HSE06 ΔSCF on r2SCAN+rVV10 geometries gives a surface N atom (bonded to 4 Ga; 2.6 Å below the surface's top heavy atom; one of 12 alike) of NH₂-terminated GaN(0001) with NH₃ replacing NH₂ on one in four of the top Ga atoms (remark: its lab check passed, but had no case like this; the slab has an unscreened polarization field) a N 1s CEBE (vs. vacuum, calibrated to one measured line) of 401.02 eV.
r2SCAN+rVV10 predicts that SiMe2(NMe2)2 adsorbed on bare RuO2(110) (coverage 0.85 per nm², intact) (remark: this method missed its lab check; the slab's magnetism is unchecked; the slab's magnetism is probably much exaggerated; at best metastable, as a reacted form is lower in r2SCAN+rVV10) has an energy of adsorption, negative when adsorption is favorable of -2.27 eV.
r2SCAN+rVV10 predicts that HF adsorbed on bare InP(110) (coverage 0.68 per nm², intact) has a deformation energy of the surface of 0.09 eV, an E(adsorbate in adsorbed geometry) − E(relaxed free adsorbate) of 0.07 eV, an adsorbate-surface interaction energy E_int at the adsorbed geometry of -0.84 eV, a nonlocal dispersion contribution to the adsorption energy of -0.08 eV, a ZPE change on adsorption of 0.04 eV and a largest harmonic wavenumber of the adsorbed species of 2987 cm⁻¹.
r2SCAN on r2SCAN+rVV10 geometries predicts that a Cl atom (bonded to W; one of 3 alike) of intact adsorbed WCl6 on bare RuAl (110) substrate (1.00 nm⁻² coverage) (remark: at best metastable, as a reacted form is lower; a charge-transfer final state, so the main line may lie higher) has a Cl Bader charge (core-hole state, incl. hole charge) of 0.03 e and a Bader electrons gained by the adsorbate upon core-hole creation (overestimates the charge transfer) of 0.90.
ωB97X-D3(BJ) predicts that gaseous In(dmae)⁺ (doublet, cation of: (2-dimethylaminoethoxo)indium) has a zero-point vibrational energy of 3.966 eV.
transition-state theory with Eckart tunneling on PBE0-D3(BJ)//ωB97X-D3(BJ) gives the gas-phase reaction HF + Si(NH2)3 → H + SiF(NH2)3 (second reactant: a molecular model of a K centre, which is a threefold Si with an unpaired electron; surface modeled: silicon nitride) (remark: not checked against measurements) a base-10 logarithm of the limiting high-pressure rate constant k_∞ in cm³ molecule⁻¹ s⁻¹ at 100 °C of -18.5, a base-10 logarithm of the limiting high-pressure rate constant k_∞ in cm³ molecule⁻¹ s⁻¹ at 200 °C of -17.4, a base-10 logarithm of the limiting high-pressure rate constant k_∞ in cm³ molecule⁻¹ s⁻¹ at 300 °C of -16.7 and a base-10 logarithm of the limiting high-pressure rate constant k_∞ in cm³ molecule⁻¹ s⁻¹ at 400 °C of -16.1.
PBE0-D3(BJ)//ωB97X-D3(BJ) predicts that an intermediate in the gas-phase formation of NbCl₄I and AlClI₂ from NbCl₅ and AlI₃ via ligand exchange (singlet, both breaking and forming bonds present) (remark: not checked against measurements) has a H_rel (298 K, separated reactants as zero) of -89.1 kJ/mol.
B2GP-PLYP-D3(BJ)//ωB97X-D3(BJ) gives the gas-phase dissociative ionization e⁻ + WF5(NEtMe) → WF4(NEtMe)⁺ + F + 2 e⁻ (remark: not checked against measurements) a thermochemical onset at 0 K of 12.10 eV.
DFT-HSE06 gives In substituting for Hf near the a-HfO₂/a-InGaZn₄O₇ interface (distance to interface 1 = 0.7 Å, in a-HfO₂, O coordination number 5) (remark: one site in one model; a metastable level; this method missed its lab check; includes rebonding) a ΔQ = (Σ m_i ΔR_i²)^½ between charge states +1 and 0 of 15.6 amu^½ Å.
PBE0-D3(BJ) gives gaseous Si(CH2Ph)(OMe)3 a dipole moment of the molecule, μ of 1.13 D, a HOMO level of -6.76 eV, a theoretical HOMO-LUMO separation of 6.48 eV, a zero point energy of 651.6 kJ/mol, a S°_298 of 547 J/(mol K) and a harmonic frequency of the mode with the highest IR intensity of 1146 cm⁻¹.
LAK on r2SCAN geometries gives an In atom (bonded to 6 O; 3.42 Å from the defect) at interstitial H (charge -1; as a hydroxyl; nearest metals Ga at 2.5 Å, In at 2.6 Å, Ga at 2.8 Å, In at 3.2 Å and In at 3.3 Å) in amorphous In-Ga oxide (In:Ga = 1:1) (remark: such values missed their lab check, which had only other elements; a learned potential made the glass; metals trap two of the electrons, and in HSE06 such forms are almost never as stable as charge +1) a ¹¹⁵In NMR quadrupolar coupling parameter C_Q of 252 MHz.
r2SCAN+rVV10 gives TiCl4 adsorbed on hydroxylated α-Al2O3(0001), with 5.1 terminal OH and 5.1 bridging OH per nm² (coverage 0.73 per nm², intact) a net Bader charge of the adsorbate of -0.18 e and an adsorption-induced vacuum level shift of 0.21 eV.
PBE0-D3(BJ)/SMD//B3LYP-D4 gives the aqueous cleavage of the Ga-O bond of GaF2(H2O)-OGa(OH)2(H2O) (a cluster model of Ga2O3) by HF2⁻ (3 further explicit waters, etchant at 1 mol/L, a path on which the metal first binds the new group) (remark: this method missed its lab check; includes the metal's uptake of water; the metal may hold too few waters; forms with a further bridge, which can be much lower, were left out) a ΔG(separated reactants → product complex) at 25 °C of -29.6 kJ/mol.
RPBE gives S at the Cu(111)/α-quartz SiO₂(0001) coincidence interface with O-terminated SiO₂ (solute coverage 1 atom per 0.66 nm², 4:1 coincidence cell, 0° rotation, SiO₂ strained 2.8% and 2.8%) (remark: not checked against measurements; an idealized interface, with no sites tried inside the SiO2) an E_seg,min (from a bulk Cu substitutional site, negative if bound) of -0.99 eV.
r2SCAN+rVV10//rev-vdW-DF2 gives Ni(CH₂CHCH₂) adsorbed on the Ni/Si-terminated NiSi(111) surface (remark: the same calculation in rev-vdW-DF2 missed its lab check) a formation energy, ΔE_form, using solid Ni, CH₄ gas and H₂ gas as references of 1.44 eV.
r2SCAN + Boltzmann transport with a constant mean free path gives orthorhombic AgCa (Cmcm, #63) (relaxed using the r2SCAN functional, a the shortest axis and b the longest) (remark: this method missed its lab check) an apparent carrier concentration from the magnitude of the mean Hall coefficient at 295 K of 11.1 ×10²² cm⁻³ and a Hall mobility per nm of mean free path at 295 K of 0.414 cm2/V·s.
DFT (LDA) gives a rutile-type TiO₂–SnO₂ superlattice with (100) interfaces (5/1 cation-layer stacking, stress-free) (remark: not checked against measurements; the rutile cell can't hold a distortion that may lower it) a relative energy vs. 0.833 rutile TiO₂ + 0.167 rutile SnO₂ of 40.4 meV per formula unit.
r2SCAN+rVV10 gives the reaction Mo(MeCp)(CO)2(NO) → Mo(MeCp)(CO)2(NO)* (between the inhibitors; Mo(MeCp)(CO)2(NO) = dicarbonyl(methylcyclopentadienyl)(nitrosyl)molybdenum) at a full inhibitor layer of bis(dimethylamino)dimethylsilane (bound by SiMe2(NMe2)2 → SiC4H12N* + C2H6N*; 1.1 per nm²) on clean (100) surface of TiN (surface cell area 1.78 nm²) (remark: not checked against measurements; its electronic state is in doubt; the top may be a constrained point on the way into the layer) an energy of the transition state with respect to the separated reactants of -0.46 eV and an E_a from the adsorbed state of 1.03 eV.
r2SCAN + Boltzmann transport with a constant mean free path gives orthorhombic B₆La₃Ru₈ (Fmmm, #69) (r2SCAN-optimized geometry with lattice parameters a < b < c) (remark: not checked against measurements) a transverse orbital magnetoresistance ratio averaged over three axes for field times mean free path of 100 T nm of 3.6 %, a transverse orbital magnetoresistance ratio averaged over three axes for field times mean free path of 1000 T nm of 66 %, a relative resistivity change from orbital motion in a longitudinal magnetic field, averaged over three axes at Bℓ = 100 T nm of 1.4 % and a relative resistivity change from orbital motion in a longitudinal magnetic field, averaged over three axes at Bℓ = 1000 T nm of 18 %.
LDA on r2SCAN+rVV10 geometries predicts that the 180° domain wall on (100) in polar orthorhombic (Pca21) ZrO2 (with the tetragonal pattern kept and the polar layers in register, strained across the polar axis by 0% along a and -3% along b) (remark: not checked against measurements) has a domain wall energy per unit area of 289.3 mJ/m² and a coherent domain-wall motion barrier per step, with O kept in its cation tetrahedron of 75.0 mJ/m².
DD-r2SCAN gives a niobium interstitial (Nbᵢ) in elemental silicon-I (total spin moment of 2 μB in the +1 charge state and 1 μB in the 0 charge state) (remark: such barriers missed their lab check, and real ones can be far lower) a Marcus barrier height for electron trapping at the defect with charge +1 of 0.86 eV and a nonradiative hole capture barrier in the Marcus approximation, charge state 0 before capture of 0.74 eV.
rev-vdW-DF2 predicts that SiH₂Cl_ad → SiHCl_ad + H_ad on RhSi(011) (MnP-type, Si-terminated, axes b < a < c) (remark: this method missed its lab check) has an activation energy (E_a) relative to the adsorbed reactant state of 0.40 eV.
scalar-relativistic LDA predicts that an isolated pair of neutral Mn and Sr atoms (lowest electronic state found, relative to the separate atoms) (remark: not checked against measurements) has a pair potential V(r) at r = 0.25 Å of 9782.2 eV, a pair potential V(r) at r = 0.3 Å of 6481.9 eV, a pair potential V(r) at r = 0.35 Å of 4333.6 eV, a pair potential V(r) at r = 0.4 Å of 2976.8 eV, a pair potential V(r) at r = 0.45 Å of 2128.1 eV and a pair potential V(r) at r = 0.5 Å of 1562.5 eV.
BEEF-vdW on rescaled rev-vdW-DF2 geometries predicts that the Cl_Si defect 2.1 Å beneath the Sc-terminated (010) surface of ScSi (axes c < a < b) (remark: the same calculation in rev-vdW-DF2 missed its lab check on pure metals; run without spin, though it may be magnetic; reference state: run without spin, though it may be magnetic) has an E_seg (vs. equivalent site 5.4 Å deep, negative when this site is preferred) of -0.30 eV.